DFT results

Ti-Cu-Ga compound Ti3Cu2Ga in #123, Hg_Ga defect, 1 in 4 | MS-PBEl (remark: doubtful: it includes the strain energy of another functional's geometry) | substitution energy 1.1 eV